film of CdAs2O6 (10-12) on ThOTe (001) / r2SCAN+rVV10 with HSE06 band edges / hole barrier from CdAs2O6 into ThOTe: -3.57 eV / electron barrier from ThOTe into CdAs2O6: 0.11 eV
amorphous Hf0.7Ta0.3O1.84N0.2 on GaN / DFT (r2SCAN) (remark: a learned potential made the glass) / insulator density: 8.563 g/cm³ / ε_∞ of the gate dielectric: 4.348
Ir (001) coating on ScPO4 (100) / r2SCAN+rVV10 / interfacial spacing d: 1.96 Å
P63/mmc Ti3SiC2(10-12) on I-42m Cu2CdGeTe4(001) / r2SCAN+rVV10 / shortest nearest-neighbour distance across the interface: 1.95 Å / interface dipole Δ: -0.12 eV
Nb3Si2 (100) grown on CuAlS2 (101) / r2SCAN+rVV10 (remark: this method failed a lab check: work of separation) / separation work: 2.32 J m-2
P-4m2 AlGaAs2(100) [zincblende (110)] on Fd-3m Si(110), fit 2 / hybrid DFT (HSE06) (remark: not checked against measurements) / hole barrier from AlGaAs2 into Si: -0.21 eV / electron barrier from Si into AlGaAs2: 0.43 eV
AuGa2/c-BN (001) / DFT (r2SCAN) / interfacial energy σ: 4.12 J m-2
TiO2 (100) [P42/mnm] grown on WC (10-10) / r2SCAN+rVV10 (remark: an idealized interface; this method failed its lab check) / reciprocal of the frozen-ion interface capacitance per unit area: -0.3 m²/F / EOT adder in the frozen-ion approximation: -0.1 Å
SrIn2P2 (0001) grown on Ge2Sb2Te5 (0001) / r2SCAN+rVV10 / separation work: 1.01 J m-2 / shortest nearest-neighbour distance across the interface: 3.28 Å / interface dipole Δ: -0.02 eV
MoSeS/Mo0.5W0.5S2 heterobilayer / r2SCAN+rVV10 / binding energy E_b: 17.62 meV/Å² / vdW gap width: 3.393 Å / interface dipole Δ: 0.024 eV
single-layer MoSSe (Se side down) in contact with PdTe2 / r2SCAN+rVV10 / rigid work of separation: 0.290 J m-2 / height of the monolayer above the substrate surface: 3.489 Å / contact work function: 4.800 eV / vacuum-level shift ΔE_vac upon sheet adsorption: 0.660 eV
SrZn2P2 (0001) grown on cubic ZrO2 (111) / r2SCAN+rVV10 / separation work: 0.57 J m-2 / shortest nearest-neighbour distance across the interface: 2.03 Å / interface dipole Δ: 0.79 eV